Calculated properties

DD-RSH-CAM run on lead zirconium titanium oxide (Pb₂ZrTiO₆) [R3m], Ti-site Ru (RuTi) finished: distance from the Ru atom to its nearest neighbour, O (charge +3) = 1.88 Å, displacement of the Ru atom from the lattice site (charge +3) = 0.20 Å, distance from the Ru atom to its nearest neighbour, O (charge +2) = 1.86 Å, displacement of the Ru atom from the lattice site (charge +2) = 0.20 Å, distance from the Ru atom to its nearest neighbour, O (charge +1) = 1.89 Å, displacement of the Ru atom from the lattice site (charge +1) = 0.11 Å
HSE06 run on B-O₅Ta₂ [C2/c], Ta-site Ru (RuTa) finished: distance from the Ru atom to its nearest neighbour, O (charge +3) = 1.69 Å, displacement of the Ru atom from the lattice site (charge +3) = 0.13 Å, distance from the Ru atom to its nearest neighbour, O (charge +2) = 1.73 Å, displacement of the Ru atom from the lattice site (charge +2) = 0.10 Å, distance from the Ru atom to its nearest neighbour, O (charge +1) = 1.72 Å, displacement of the Ru atom from the lattice site (charge +1) = 0.10 Å
DD-RSH-CAM run on ferroelectric LiNbO₃ [R3c], Ru interstitial (Ruᵢ) (remark: the guest may have taken a host atom's site) finished: distance from the Ru atom to its nearest neighbour, O (charge +4) = 1.91 Å, distance from the Ru atom to its nearest neighbour, O (charge +3) = 1.99 Å, distance from the Ru atom to its nearest neighbour, O (charge +2) = 2.06 Å, distance from the Ru atom to its nearest neighbour, O (charge +1) = 2.06 Å
r2SCAN run on rhombohedral AlLaO₃, Al-site Ru (RuAl) finished: distance from the Ru atom to its nearest neighbour, O (charge +3) = 1.91 Å, displacement of the Ru atom from the lattice site (charge +3) = 0.00 Å, distance from the Ru atom to its nearest neighbour, O (charge +2) = 1.93 Å, displacement of the Ru atom from the lattice site (charge +2) = 0.00 Å, distance from the Ru atom to its nearest neighbour, O (charge +1) = 1.96 Å, displacement of the Ru atom from the lattice site (charge +1) = 0.00 Å
r2SCAN run on cubic SrTiO3 [Pm-3m], Ru on Ti's site finished: distance from the Ru atom to its nearest neighbour, O (charge -2) = 2.02 Å, displacement of the Ru atom from the lattice site (charge -2) = 0.00 Å
HSE06 run on t-HfO₂, Ru interstitial (Ruᵢ) (remark: this charge state isn't settled) finished: distance from the Ru atom to its nearest neighbour, O (charge +5) = 1.88 Å, distance from the Ru atom to its nearest neighbour, O (charge +3) = 1.98 Å, distance from the Ru atom to its nearest neighbour, O (charge +2) = 2.02 Å, distance from the Ru atom to its nearest neighbour, O (charge 0) = 2.02 Å, distance from the Ru atom to its nearest neighbour, O (charge -1) = 2.10 Å
HSE06 run on A-La₂O₃, La-site Ru (RuLa) finished: distance from the Ru atom to its nearest neighbour, O (charge 0) = 1.93 Å, displacement of the Ru atom from the lattice site (charge 0) = 1.00 Å, distance from the Ru atom to its nearest neighbour, O (charge -1) = 1.94 Å, displacement of the Ru atom from the lattice site (charge -1) = 1.09 Å, distance from the Ru atom to its nearest neighbour, O (charge -2) = 2.03 Å, displacement of the Ru atom from the lattice site (charge -2) = 1.21 Å
HSE06 run on bixbyite O₃Y₂, Ru interstitial (Ruᵢ) finished: distance from the Ru atom to its nearest neighbour, O (charge -2) = 2.01 Å
HSE06 run on ZrO2 [Pca21], Ru on Zr's site finished: distance from the Ru atom to its nearest neighbour, O (charge -4) = 2.01 Å, displacement of the Ru atom from the lattice site (charge -4) = 1.03 Å
DD-RSH-CAM run on ferroelectric LiTaO3 [R3c], Ru on Ta's site finished: distance from the Ru atom to its nearest neighbour, O (charge +3) = 1.80 Å, displacement of the Ru atom from the lattice site (charge +3) = 0.27 Å, distance from the Ru atom to its nearest neighbour, O (charge +2) = 1.81 Å, displacement of the Ru atom from the lattice site (charge +2) = 0.22 Å, distance from the Ru atom to its nearest neighbour, O (charge +1) = 1.84 Å, displacement of the Ru atom from the lattice site (charge +1) = 0.15 Å
r2SCAN run on tetragonal PbTiO3 [P4mm], interstitial Ru finished: distance from the Ru atom to its nearest neighbour, O (charge +4) = 1.91 Å, distance from the Ru atom to its nearest neighbour, O (charge +1) = 2.06 Å, distance from the Ru atom to its nearest neighbour, O (charge 0) = 2.06 Å